Computed values

r2SCAN run on wolframite-type MoNiO4 in P2/c, #13, nickel-site lithium, x_Li = 25% (remark: not the ground state) finished: net spin moment of the cell = 5 μB, largest spin moment on one atom = 1.448 μB
PBEsol run on CaCrF5 in C2/c, #15, calcium-site yttrium, sublattice concentration 1/4 finished: net spin moment of the cell = 13 μB, largest spin moment on one atom = 2.704 μB
r2SCAN+D3(BJ)+SOC run on (001)-oriented Mg5Pt2 surface in C2/c, #15, film 11.2 angstroms in thickness finished: density of states within about 0.2 eV of the Fermi level = 0.382 states/eV per atom
PBEsol+D3(BJ) run on Ag in Fm-3m, (311) surface, 12.2 Å film finished: density of states within about 0.2 eV of the Fermi level = 0.260 states/eV per atom
PBEsol run on Cs3F6Rh in R-3, #148, cesium-site rubidium (site 1 of 2), sublattice concentration 1/9 finished: lattice constant a = 6.704 Å, lattice constant c = 15.68 Å, mean distance from the doped site to its 6 nearest neighbours = 2.681 Å, change in volume per atom = -2.165 %
r2SCAN run on Cu2HgSe2SiTe2 in Aem2, #39 finished: energy of formation = -0.21 eV per atom
PBEsol run on (110)-oriented Al4Ir5Zn surface in P4/mmm, #123, film 8.4 angstroms in thickness finished: work function = 5.12 eV
PBEsol run on AlGa4Pd3Y2 in P-4m2, #115, neutral gallium monovacancy (site 1 of 3), periodic cell with 30 atoms (remark: doubtful: it relaxed to a cell whose proportions differ from the given one's by over 8%) finished: density of states within about 0.4 eV of the Fermi level = 0.487 states/eV per atom